Computed values

Calculations on Hf$_2$VC$_3$(001) (#139) (thickness t = 13.3 Å) with HSE12s yield a work function φ of 3.40 eV.

Calculations on the (001) surface of Ag3Sn4 (C2/m) (16.6 Å film) with r2SCAN+SOC yield a work function φ of 4.25 eV.